DFT results

When an osmium-for-zinc substitution (Os_{Zn}) in wurtzite zinc oxide (charge +1, spin 3/2, about Cs symmetry, nucleus: Zn with 4 O at 1.92 to 2.07 Å, 2.96 Å from the atom with the most spin, mean of 2 alike) is calculated with PBEsol on HSE06 geometries (remark: the ground state is unsure), the ⁶⁷Zn electric quadrupole coupling e²qQ/h is 27.3 MHz and the ∫(ρ↑ − ρ↓) dV over the atom's Voronoi cell is 0.010 electrons.